Computed values

optB88-vdW//rev-vdW-DF2 run on dissociation of adsorbed AlH₂F into adsorbed AlH₂ and F on the Al/Ir-terminated IrAl(110) surface (remark: this method puts whole depositions too far uphill; a bond is so stretched that an adsorbate may be little more than its pieces) finished: reaction energy (each species adsorbed separately) = 1.24 eV
rev-vdW-DF2//r²SCAN+rVV10 run on fluorinated rutile SnO₂(110) (9.3 F/nm²), reaction Sn(HCOO)* + 3 F* → Sn vacancy + SnF3(HCOO)(g) at a top Sn atom (originally bonded to 5 O and 1 F), 1.29 nm² cell (remark: not checked against measurements; a state may be metastable; sensitive to the slab's thickness) finished: desorption energy of the etch product = 4.40 eV
B2GP-PLYP-D3(BJ)//ωB97X-D3(BJ) run on gas-phase dissociation AcOtBu → tBu + OAc, parent molecule: tert-butyl acetate (remark: not checked against measurements) finished: bond dissociation energy at 0 K = 3.65 eV
r²SCAN+rVV10 run on otherwise H-passivated Si(110) surface, reaction BH3(g) → BH2* + H* (dissociative adsorption) at two bonded surface atoms (bare Ge and bare Ge), 1.25 nm² cell finished: zero-point correction to the activation barrier (from the adsorbed state) = -0.05 eV, zero-point correction to the transition-state energy (relative to the separated reactants) = 0.06 eV, zero-point correction to the adsorption energy before reaction = 0.11 eV, zero-point correction to the reaction energy (from the separated reactants to the product) = 0.07 eV
r²SCAN+rVV10 run on P42/nmc tetragonal ZrO₂ containing 6.25% titanium on the metal sites, clamped to the polar phase's (001) plane at -2% biaxial strain, in its own lowest orientation, one quasi-random Zr30Ti2O64 cell (remark: not checked against measurements) finished: mean optical permittivity = 5.14
B3LYP-D4/C-PCM with no outer waters run on aqueous [Ga(C2H2O2S)(H2O)4]⁺, octahedral, singlet, ligand bound by 1 carboxyl O and 1 thiol S; ligand, in any protonation state: thioglycolate finished: O-H bond length of the most positive H = 0.973 Å, zero-point energy = 375.2 kJ/mol, coordination number of Ga = 6
ωB97M-V//ωB97X-D3(BJ) run on the gas-phase dissociation Me2O⁺ → OCH3 + CH3⁺, parent molecule: dimethyl ether (remark: not checked against measurements) finished: dissociation energy at 0 K = 3.49 eV
r²SCAN-D4//ωB97X-D3(BJ) run on gaseous Ni(NH2NH)Cp finished: energy of the triplet relative to the singlet = 32.6 kJ/mol
HSE06 run on monoclinic Ga₂O₃, Li_{Ga}-N_{O} associate, in its lowest form at each charge (remark: the supercell may bias an open shell's anisotropy; not checked against measurements) finished: slope of the formation energy with tensile biaxial strain in the (001) plane (charge +1, Fermi level at the valence band top) = -82 meV/%, slope of the formation energy with tensile strain under uniaxial stress along [100] (charge +1, Fermi level at the valence band top) = -30 meV/%
r²SCAN+rVV10 run on otherwise bare InP(001)-(2×4) with surface heterodimers, reaction AsH2C(CH3)3(g) + CH3* → AsHC(CH3)3* + CH4(g) (exchange with a surface group; the molecule's H atom bonds to the surface group's C atom, and the rest of the molecule stays on the surface) at a surface In atom, a neighbouring P bears H, 2.77 nm² cell finished: Bader charge of the reacting In atom at the transition state = 0.59 e, Bader charge of the reacting C atom at the transition state = -0.37 e, Bader charge of the reacting As atom at the transition state = 0.28 e, Bader charge of the reacting H atom at the transition state = 0.12 e
RPBE//rev-vdW-DF2 run on MoBr₄(ads) → MoBr₃(ads) + Br(ads) on Mo(110) at a Br precoverage of 5.3 nm⁻², 1.12 nm² cell (remark: it may split as it lands; the barrier may be too high, as the path starts above the reactants' lowest state; no saddle, and the path may rise further) finished: energy of the proposed path's top above the adsorbed reactant = 0.37 eV
rev-vdW-DF2 run on the reaction HCN* → CH* + N* on Ni(111) finished: C-N distance in the transition state (breaking bond) = 1.84 Å, magnitude of the transition state's imaginary frequency (rigid slab) = 526 cm-1, net Bader charge on the adsorbate in the transition state = -0.96 e, zero-point correction to the forward barrier = -0.04 eV
r²SCAN run on amorphous Ga-Zn oxide (Ga:Zn = 1:5), O atom (bonded to 4 Zn; to 3 Zn without the defect; 3.90 Å from the defect) at an O vacancy (charge +2; the missing O was bonded to 1 Ga and 3 Zn; nearest metals Zn at 2.3 Å, Zn at 2.4 Å, Ga at 2.7 Å, Zn at 2.7 Å and Zn at 3.2 Å) (remark: such values missed their lab check; a learned potential made the glass) finished: quadrupole coupling C_Q of ¹⁷O = -2.65 MHz, field-gradient asymmetry η = 0.65
GGA-PBEsol run on Ti (0001) (remark: the program warned about an electronic state) finished: work function = 4.47 eV
transition-state theory on rev-vdW-DF2//r²SCAN+rVV10 run on pristine W(110), (cyclopentadienyl)tris(dimethylamido)hafnium adsorbed on a full inhibitor layer of 1,2,4-triazole (bound by triazole → C2H3N3*; 2.7 per nm²), 1.48 nm² cell (remark: not checked against measurements; with estimated vibrations) finished: Arrhenius activation energy of molecular desorption (250 °C) = 0.97 eV, log10 of the rate constant of molecular desorption in s⁻¹ (150 °C) = 7.6, log10 of the rate constant of molecular desorption in s⁻¹ (250 °C) = 9.8, log10 of the rate constant of molecular desorption in s⁻¹ (350 °C) = 11.3
rev-vdW-DF2 run on Ga_Mo in MoSi₂(110) (tetragonal, Mo/Si termination, site depth 0.1 Å) (remark: this method missed its lab check on pure metals) finished: substitution energy (Ga taken from gaseous GaH3 minus 3/2 H2, Mo returned to solid Mo) = -0.50 eV, segregation energy (from the like site 4.6 Å deep, negative if this site is favored) = -3.04 eV